## low-density amorphous structure of InGaZnO₄ at 4.75 grams per cubic centimetre, In atom (bonded to 5 O at 2.06 to 2.33 Å), defect-free, quenched sample 5
r²SCAN with semicore states results
remark: such values missed their lab check, which had only other elements; a learned potential made the glass; the sign means little, as η is near 1
quadrupole coupling C_Q of ¹¹⁵In: -170 MHz